* KNaAg2C4N4 (space group P2/m, No. 10), at 8 gigapascals: HSE06 volume 14.7 Å³ per atom